Simulation summary

When bis(ethylcyclopentadienyl)ruthenium adsorbed on a full inhibitor layer of trimethoxy(propyl)silane (bound by Si(nPr)(OMe)3 + H* → SiC5H13O2* + CH4O; 2.0 per nm²), less one molecule per cell, on OH-terminated amorphous TiO₂ (4.1 OH nm⁻²) (1.46 nm² periodic slab, gas held at 10 Pa) is calculated with transition-state theory on r2SCAN+rVV10 (remark: not checked against measurements; one patch of a glass that a learned potential made; with estimated vibrations), the log10 of the equilibrium fractional coverage by the intact molecule at 250 °C, ignoring reactions is -6.1. We ran optB88-vdW//rev-vdW-DF2 on Ru(0001) with adsorbed CH₃C (remark: the same calculation in rev-vdW-DF2 missed its lab check) and found that its ΔE_f [CH₄(g)/H₂(g) reference] is 0.83 eV. We ran r2SCAN ΔSCF on r2SCAN+rVV10 geometries on a surface Zn atom (bonded to 2 O, and to C of the adsorbate; 2.9 Å below the adsorbate-free surface's top heavy atom) beside intact adsorbed hexafluorobutadiene on bare amorphous InGaZnO4 (coverage 0.86 per nm²) (remark: its lab check passed, but had no case like this; one small patch, and a learned potential made the glass; its calibration, in a metal, may not carry over; a bond of the surface opens) and found that its binding energy E_b of the zinc 2p3/2 level with respect to the vacuum level of the surface without adsorbates (calibrated to one measured line) is 1027.63 eV. We ran HSE06 on r2SCAN geometries on an O atom (bonded to 3 In and 1 Zn; 3.95 Å from the defect) at an O vacancy holding one H (charge +1; as H on metal; the missing O was bonded to 3 In and 1 Zn; nearest metals Zn at 2.0 Å, In at 2.1 Å, In at 2.2 Å, In at 2.7 Å and Zn at 2.8 Å) in non-crystalline In-Zn oxide of metal composition In:Zn = 1:3 (remark: such values missed their lab check; a learned potential made the glass) and found that its C_Q (e²qQ/h) of ¹⁷O is -4.29 MHz. When the gas-phase dissociative ionization e⁻ + BMe2(NHMe) → BMe(NHMe)⁺ + CH3 + 2 e⁻ is calculated with r2SCAN-D4//ωB97X-D3(BJ) (remark: not checked against measurements), the 0 K thermochemical threshold energy is 10.04 eV. We ran HISS on a regular Si-O bond near the interface of amorphous SiO2 on amorphous InGaZnO4 (model 2) (2.1 Å into the amorphous SiO2 from interface 1, total charge 0, reaction: Si-O + a free H atom → Si• + H-O) (remark: one path at one site in one model; an end point may not be fully relaxed; a higher saddle may be missing; more than one step, with one saddle converged; the path dips below its end; not checked against measurements) and found that its barrier height for the reverse reaction is 0.56 eV. We ran r2SCAN with HSE06 band edges on H replacing O in antiferroelectric PbZrO₃ (site 4g, first coordination shell of 2 Zr and 1 Pb, d_avg = 2.21 Å) (remark: the host's gap is unsure; the carriers probably lie mostly on the host's atoms; this method missed its lab check) and found that its (+/−) CTL above the VBM is 3.33 eV and its (+/−) CTL below the CBM is 0.52 eV. We ran CCSD(T)//ωB97X-D3(BJ) on Br⁺ fragment ion production via e⁻ + SiHFBr₂ → SiHFBr + Br⁺ + 2e⁻ in the gas phase (remark: not checked against measurements) and found that its 0 K thermochemical threshold energy is 15.72 eV. We ran PBEsol on Nb replacing Zr paired with a Zr-site vacancy in monoclinic ZrO₂ in P2₁/c, #14 (most stable configuration on the diffusion path) (remark: a rival form or path lies close; not checked against measurements) and found that its minimum eigenvalue of the elastic dipole tensor P(q = -3), electron chemical potential at the VBM (positive for a defect that expands the host) is -0.8 eV, its elastic dipole P_mid (intermediate eigenvalue, positive for outward expansion of the crystal), charge -3, E_F = VBM is 0.1 eV and its largest principal value of the elastic dipole tensor in charge state -3 with the Fermi level at the VBM (positive for lattice expansion) is 13.8 eV. We ran LAK on r2SCAN geometries on Ta-doped SnO₂ (P42/mnm, 3.12% of Sn sites substituted, 8.6×10²⁰ cm⁻³) (non-SOC calculation, ordered array of neutral impurities, host at its undoped r2SCAN lattice constants) (remark: not checked against measurements) and found that its Fermi velocity relative to that of the undoped band, corrected for supercell zone folding is 0.97, its retained spectral weight (unfolded band, Fermi surface) is 96 %, its Ta-derived fraction of the band at the Fermi level E_F is 0.6 % and its site-projected band weight at the Fermi surface (replaced atom, before doping) is 1.8 %. We ran HSE06 on wurtzite AlN with B on 6.25% of the cation sites (stress-free, one quasi-random Al45B3N48 cell, single domain) (remark: not checked against measurements) and found that its C11 is 419 GPa, its C12 is 144 GPa, its C13 is 113 GPa, its C33 is 394 GPa and its C44 is 127 GPa. When Si-substituted Pca2₁ Hf₀.₅Zr₀.₅O₂, 6.25% of cation sites (unstressed, one Hf₁₅Zr₁₅Si₂O₆₄ SQS, uniform polarization inversion, SA-type oxygen displacement across the cation planes, Pbcm structure on the path) is calculated with r2SCAN (remark: not checked against measurements), the polarisation switching barrier is 195.0 meV per formula unit, the energy of the switched state referenced to the as-built state, dopants staying on the same sites is 2.1 meV per formula unit and the spontaneous polarization P_s (half the switched charge along c) is 83.1 μC/cm².